Simulation summary

1. aminated m-HfO2(001) slab carrying bridge-bonded NH2 (3.8 nm⁻²) and bridge-bonded OH (3.8 nm⁻²), RuO4 adsorbed, 1.06 nm² surface unit cell: HSE06-D3(BJ)//r2SCAN+rVV10 (remark: not checked against measurements; includes a rearrangement of the surface; the slab has a lower form) molecular adsorption energy (negative if bound) -0.57 eV